Calculated properties

LAK on r²SCAN geometries predicts that a Ga atom (bonded to 5 O at 1.82 to 2.02 Å) in non-crystalline InGaZnO4 formed by cooling at 270 kelvin per picosecond (defect-free, quenched sample 7) (remark: such values missed their lab check; a learned potential made the glass) has a ⁷¹Ga quadrupole coupling C_Q (eQV_zz/h) of -11.0 MHz.